Calculated properties

With DD-PBE0 on HSE06 geometries, we obtain for Co_Hf in zircon-type hafnium orthosilicate (charge -3, spin 1, about C2v symmetry, nucleus: Co with 6 O at 2.15 to 2.28 Å, part of the defect and with the most spin) (remark: not checked against measurements) a quadrupole coupling eQVzz/h of ⁵⁹Co of -42.7 MHz.

With hybrid DFT (HSE06), we obtain for an Al_Si-V_O pair in α-quartz silicon dioxide [P3_221] (μ_tot(q = +1) = 0 μB, μ_tot(q = 0) = 1 μB, q = +1 in a metastable atomic configuration) (remark: it has rearranged away from the named sites; one charge is never the lowest (negative U)) a transition level above valence band (+1/0) of 3.76 eV and a transition level below conduction band (+1/0) of 4.06 eV.

With r2SCAN ΔSCF, we obtain for a Hf_Al-Y_Al pair in α-aluminium oxide [R-3c] (charge -1, atom: O with 2 Al at 1.80 to 2.02 Å, 1 Hf at 2.05 Å and 1 Y at 2.09 Å, 2.0 Å from the defect) (remark: such values missed their lab check) a core-level O 1s binding-energy shift (relative to the perfect crystal) of -1.13 eV, an initial-state part of the O 1s shift (relative to the perfect crystal) of -0.77 eV and a final-state (screening) part of the O 1s shift (relative to the perfect crystal) of -0.36 eV.

With PBEsol ΔSCF on r2SCAN+rVV10 geometries, we obtain for a surface Cu atom (bonded to 8 Cu, and to Cl and Hf of the adsorbate; 0.1 Å above the adsorbate-free surface's top heavy atom; one of 4 alike) beside intact adsorbed HfCl4 on pristine Cu(100) (adsorption density 0.99 nm⁻²) (remark: its lab check passed, but had no case like this) a core-level Cu 2p3/2 binding energy (from the Fermi level, calibrated to one measured line) of 932.51 eV and a core-level Cu 2p3/2 binding-energy shift (relative to the substrate's own line) of -0.31 eV.

Calculations on Hf on La's site next to Y on La's site in hexagonal La2O3 [P-3m1] (charge 0, spin 1/2, about C1 symmetry, nucleus: La with 7 O at 2.37 to 3.11 Å, 3.62 Å from the atom with the most spin) with r2SCAN on HSE06 geometries (remark: the isotropic part lacks core polarization) yield an isotropic ¹³⁹La hyperfine coupling a of 62.1 MHz and an axial ¹³⁹La hyperfine coupling b (A∥ = a + 2b) of 7.15 MHz.

Calculations on the etch reaction PbF2(s) + HCOOH(g) → PbF(HCOO)(g) + HF(g) of crystalline PbF2 [Fm-3m] with RPBE//r2SCAN+rVV10 (remark: only r2SCAN+rVV10 has a lab check's verdict) yield an overall reaction energy per atom removed of 1.29 eV.

Calculations on an O atom (bonded to 3 Si at 1.74 to 1.97 Å; 2.3 Å from the defect's centre; 1.4 Å into the amorphous SiO2 from the interface at the N face (000-1) of GaN) at an O vacancy (charge 0; 2.7 Å into the amorphous SiO2 from the interface at the N face (000-1) of GaN) in a stack of GaN with SiO2 films on its polar faces with r2SCAN ΔSCF on HSE06 geometries (remark: atoms' shifts narrowly missed their lab check; one small model of the interface) yield a core-level O 1s binding-energy shift (relative to the same atom without the defect) of 1.23 eV.

With r2SCAN+rVV10, we obtain for the band of the torsion of OH bonded to Si (2 modes per cell) at the reacting site after the step O-H* + MoO2Cl2 → O-MoO2Cl* + HCl on Si0.5Ge0.5(100) decorated with OH on each dimer's Si atom and H on its Ge atom, zigzag along the row (cell covering 1.2 square nanometres) (remark: not checked against measurements; one random arrangement of the alloy; the product may have lower forms) an infrared intensity (per cell, field normal to the surface) of 1.4 km/mol.

With RPBE + defect scattering theory, we obtain for a N_i-V_Mo pair in Mo5Si3 (pentamolybdenum trisilicide) [I4/mcm] (vacancy on the 16k Mo site, in a hole beside the vacant site) (remark: not checked against measurements) a residual resistivity in the dilute limit (averaged over directions) of 59.8 μΩ cm per at.%.

Calculations on a single Si adatom on Si(100)-(2×1), with one Cl on each dimer atom with r2SCAN+rVV10 (remark: not checked against measurements; a lower site may have been missed; the adatom is metastable, as it's lower once it enters or rearranges the surface) yield an adsorption energy from the free atom (negative if bound) of -2.082 eV.

Calculations on a Mg_C-H_i pair in C (carbon) [Fd-3m] (charge state +1, S = 1, approximately C_3v symmetry) with PBEsol on HSE06 geometries yield a net spin on all the C atoms of 1.86 electrons, a net spin on all the H atoms of 0.04 electrons and a net spin on all the Mg atoms of 0.10 electrons.

Calculations on monoclinic P21/c HfO2 co-doped with Si (6.25%) and Sn (6.25%) on the cation sublattice (no applied stress, one SQS realization with cell contents Hf28Si2Sn2O64) with r2SCAN+rVV10 (remark: not checked against measurements) yield a shortest edge of the pseudocubic cell of 5.072 Å, a middle edge of the pseudocubic cell of 5.086 Å and a longest edge of the pseudocubic cell of 5.337 Å.

With PBEsol on r2SCAN geometries, we obtain for Pd on Ti's site in amorphous TiSi (mean over sites) (remark: not checked against measurements; a learned potential made the glass; some hops differ from the host atom's; sites were chosen for an easy hop of the host's atom) a binding energy to a neighbouring Ti vacancy (positive if they attract) of 0.00 eV.

Calculations on migration of the Au interstitial in ZB indium(III) phosphide (path: the lowest for long-range travel, charge +1) with DFT (r2SCAN) (remark: a rival form or path lies close; this method missed its lab check) yield a migration barrier at a hydrostatic volume change of -1.5% of 0.656 eV, a migration barrier at a hydrostatic volume change of +1.5% of 0.681 eV, a migration barrier at -2% biaxial strain in the (001) plane in the most favourable orientation of 0.611 eV, a migration barrier at +2% biaxial strain in the (001) plane in the most favourable orientation of 0.627 eV, a migration barrier at -1% strain under uniaxial stress along [110] in the most favourable orientation of 0.650 eV and a migration barrier at +1% strain under uniaxial stress along [110] in the most favourable orientation of 0.648 eV.

With PBE0-D3(BJ)/SMD//B3LYP-D4, we obtain for the aqueous cleavage of the Si-O bond of Si(OSiH3)2(CH3)-OSiH3 (a cluster model of a low-k organosilicate) by water (helped by F⁻) (microsolvated by 3 extra waters, 1 mol/L etchant, associative route) (remark: this method missed its lab check) a Gibbs energy barrier at 25 °C (largest rise from the reactants or any minimum reached first) of 90.3 kJ/mol and a log10 of the Eyring rate per bond in s⁻¹ (25 °C, 1 mol/L of etchant) of -3.0.

With LAK with a full core hole on r2SCAN geometries, we obtain for an O atom (neighbours In at 2.13 Å (which has 6 O), In at 2.15 Å (6 O), In at 2.21 Å (6 O), In at 2.46 Å (6 O)) in a-In2O3 (undefected host, quenched structure no. 7, broadening width 1 eV, energies corrected to reproduce the experimental peak in ZnO) (remark: such values missed their lab check; a learned potential made the glass) an onset of the O K-edge absorption (where the cross-section reaches 0.25 Mb) of 531.66 eV, a centroid of the O K-edge absorption (over 528 to 548 eV) of 538.15 eV, a peak energy of the O K-edge absorption (1st of 3 peaks) of 533.4 eV, a peak energy of the O K-edge absorption (2nd of 3 peaks) of 538.6 eV and a peak energy of the O K-edge absorption (3rd of 3 peaks) of 543.9 eV.

With PW6B95-D3(BJ)//ωB97X-D3(BJ), we obtain for the gas-phase abstraction Rh(C2H4)2(acac) + O → Rh(CH3C(O)CHC(CH2)O)(C2H4)2 + OH (acac: acetylacetonate) (remark: the same calculation in ωB97M-V missed its lab check on activation energies) an activation enthalpy at 298 K (from separated reactants, triplet path) of 4.9 kJ/mol.

Calculations on an In atom (bonded to 5 O; 3.86 Å from the defect) at an O vacancy holding two H (charge +2; as one H on metal and a hydroxyl; the missing O was bonded to 3 In; nearest metals In at 2.0 Å, In at 2.3 Å, In at 2.7 Å, Zn at 2.8 Å and In at 3.5 Å) in a-In-Zn-O (cation ratio In:Zn = 5:1) with DFT (r2SCAN) (remark: such values missed their lab check, which had only other elements; a learned potential made the glass) yield a quadrupole coupling C_Q of ¹¹⁵In of 127 MHz and a field-gradient asymmetry η of 0.71.

Calculations on MoF6 on B-precovered Mo(321) (16.2 B/nm²) (1.11 nm² of surface per periodic cell) with r2SCAN+rVV10//rev-vdW-DF2 (remark: the same calculation in rev-vdW-DF2 missed its lab check on clean surfaces; the search may have missed a lower arrangement of the layer) yield an adsorption energy (negative if bound) of -2.58 eV.

Calculations on an O atom (bonded to 1 In and 2 Ga; 3.83 Å from the defect) at interstitial H (charge -1; as a hydroxyl; nearest metals In at 2.5 Å, Zn at 2.7 Å, Zn at 2.7 Å, In at 3.6 Å and Ga at 3.6 Å) in low-density a-InGaZnO4 model with ρ = 4.75 g·cm⁻³ with DFT (r2SCAN) (remark: not checked against measurements; a learned potential made the glass; metals trap two of the electrons, and in HSE06 such forms are almost never as stable as charge +1; without the cell's charged background, about 0.2 eV higher per unit of positive charge; with the core hole its sign may differ) yield an initial-state O 1s binding-energy shift (relative to its element's mean in the defect-free film) of -0.18 eV and an initial-state O 1s binding-energy shift (relative to the same atom without the defect) of -0.04 eV.

With a mean-field microkinetic model on rev-vdW-DF2 (worse than guessing on published processes), we obtain for the Ru(dmpd)2/purge/N2H4/purge cycle for thermal ALD of Ru on Ru(10-11) (doses: 10 Pa for 2 s then 100 Pa for 10 s, with 5 s purges, dmpd: 2,4-dimethylpentadienyl) (remark: this model missed its lab check; the model has no sink for the precursor's carbon, so any that stays limits growth; self-limited growth) a net Ru growth per cycle (300 °C) of 0.35 atoms/nm² and a net Ru growth per cycle (400 °C) of 0.41 atoms/nm².

Calculations on IrO3* on Ir(100) with optB88-vdW//rev-vdW-DF2 (remark: the same calculation in rev-vdW-DF2 missed its lab check; some starts fell apart, so it may be short-lived) yield an adsorption energy (negative if bound) of -3.90 eV and a formation energy (against Ir(s), H2O(g) and H2(g)) of 2.41 eV.

Calculations on Ta_i in beta-trisilicon tetranitride (spin state with total moment 3 μB for defect charge +2 and 2 μB for defect charge +1) with DFT (r2SCAN) (remark: such values missed their lab check) yield an emission width at 0 K (electron capture at charge +2) of 0.51 eV and an emission width at 0 K (hole capture at charge +1) of 0.55 eV.

Calculations on interstitial hydrogen in amorphous indium zinc oxide (In:Zn = 2:1) (EF at CBM, ½H2 as reference state, 168-atom structure no. 7) with HISS (remark: a learned potential made the glass; not checked against measurements) yield a formation energy at the most stable site (charge +1) of -1.18 eV.